When an V atom occupying an W site in amorphous Ta40W35Si25 (mean over sites) is calculated with PBEsol on r2SCAN geometries (remark: not checked against measurements; a learned potential made the glass; the electronic state varies in some hops; only 2 sites gave a value; sites were chosen for an easy hop of the host's atom), the activation barrier for a jump into an adjacent vacant W site is 1.28 eV and the activation energy of the vacancy hop relative to that of W itself (difference in barriers minus vacancy binding) is -0.26 eV.